r²SCAN run on Sc₄C₃ (space group I4̄3d) finished: net moment = 0.0 μB/atom
r²SCAN+rVV10 run on SrNaBr₃(0001) surface (space group R3̄) finished: ionization energy = 8.1 eV
AFQMC on the volume (with the RPA's size correction) run on Cs₃OBr (space group Pm3̄m) finished: bulk modulus by AFQMC = 16.8 GPa, volume by AFQMC = 37.47 Å³ per atom, correction by AFQMC to the volume = -2.9 %
r²SCAN run on NiAs-type titanium monoantimonide, spin-restricted finished: shear modulus = 50.7 GPa, Young's modulus = 130 GPa
HSE run on BaLi₂Se₂ (space group P3̄m1) finished: calculated least direct gap = 3.81 eV, calculated band gap with spin-orbit coupling = 3.26 eV
GGA-PBEsol run on Os₂Nd₂Ce (space group Immm) (remark: 4f moments left out) finished: net moment = 0.0 μB/atom
r²SCAN+rVV10 run on Al2SbP (space group I-42d), (110) surface finished: ionization energy = 5.5 eV
r²SCAN run on Co₃Fe₂Er (space group Cmmm) (remark: 4f moments left out) finished: lead of parallel spins with both orders on one structure = 167.4 meV per magnetic atom, change of the lead of parallel spins for each 1% more volume = 0.34 meV per magnetic atom, size of the moments with parallel spins over that in the opposed order = 1.08
r²SCAN run on Zn₇Mo(3 1 1) surface (space group Fm3̄m) finished: surface energy = 1.4 J/m2
r²SCAN+rVV10 run on olivine-type SnCa₂S₄(0 1 0) surface finished: surface energy = 0.7 J/m2
r²SCAN run on InBaO₃ (space group Pm3̄m) finished: largest atomic moment = 0.33 μB, magnetisation = 0.15 T, size of the spin polarisation at Fermi level = 100 %, lead of parallel spins over the best other order = 20 meV per magnetic atom
r²SCAN+rVV10 run on IrKP (space group Cmce) finished: net moment = 0.0 μB/atom
r²SCAN run on SbO₅P (space group C2/c) finished: density = 4.43 g/cm³, energy above competing phases = -105 meV/atom, cohesive energy = 4.82 eV/atom
r²SCAN run on Pt₂Rh₄Ce₂B(3 0 1) surface (space group I4/mmm) finished: work function = 3.9 eV
PBEsol+DMFT at 600 K, paramagnetic run on TiNb3N4 (space group Pm-3m) finished: mass enhancement by DMFT = 1.14, electronic heat capacity coefficient γ by DMFT, per formula unit = 10.0 mJ/(mol K²), instantaneous local moment by DMFT = 1.593 μB, lasting local moment by DMFT = 0.10 μB, paramagnet's gap by DMFT = 0.0 eV
HSE run on SrICl (space group Pnma) finished: calculated least direct gap = 5.47 eV, calculated band gap with spin-orbit coupling = 5.20 eV